DFT results

Compound & Case & Theory & Remark & IR intensity per cell with the field normal to the surface [km/mol] \\
\hline
(2×1) Si(001) with H termination everywhere else & band of the Si-H stretch of SiH2 bonded to two Si (the lower in wavenumber of 2 such; one mode per cell) at the reacting site before the step Cl* + H* → HCl(g) (with one atom from each of two neighbouring top atoms that aren't dimerised (SiH-Cl and SiH-H); each site atom also has an outer H), 2.4 nm² cell & r2SCAN+rVV10 & not checked against measurements; this method's intensities are noisy on Si and Ge, and weak ones by twofold or more & 2.7 \\